Computed values

| Crystal | Space group | System | Functional | Mean distance to the nearest neighbour [Å] | Distance between the film's outermost nuclei [Å] | Shortest distance between two atoms [Å] |
|---|---|---|---|---|---|---|
| (10-10) Al3 Nb2 Zn1 surface | No. 194 | 8.9 Å thick film | r2SCAN meta-GGA | 2.615 | 7.972 | 2.414 |